Simulation summary

* amorphous InGaZnO4 of low density (4.75 g/cm³), O atom (bonded to 2 In, 1 Ga and 1 Zn; 2.57 Å from the defect) at an O vacancy holding one H (charge +1; as H on metal; the missing O was bonded to 1 In, 1 Ga and 2 Zn; nearest metals Zn at 1.7 Å, Zn at 1.9 Å, Ga at 2.2 Å, In at 2.5 Å and Zn at 3.1 Å): r²SCAN (remark: such values missed their lab check; a learned potential made the glass) quadrupole coupling C_Q of ¹⁷O 4.71 MHz, field-gradient asymmetry η 0.08